DFT results

Task: estimate the r2SCAN result for double perovskite Ba2ScTaO6 (space group Fm-3m) (remark: without LO-TO splitting).
Answer: highest phonon wavenumber at q = 0 (without LO–TO splitting) 812 cm^-1

Task: estimate the r²SCAN+rVV10 result for Ag2SiTe3 (space group Cc) (remark: without LO-TO splitting).
Answer: highest phonon wavenumber at q = 0 (without LO–TO splitting) 373 cm^-1

Task: estimate the r2SCAN result for B2 RhAl (remark: without LO-TO splitting).
Answer: highest phonon wavenumber at q = 0 (without LO–TO splitting) 290 cm^-1

Q: What does r2SCAN give for pyrite-type SiN2 (remark: without LO-TO splitting)?
A: The highest phonon wavenumber at q = 0 (without LO–TO splitting) is 1020 cm^-1.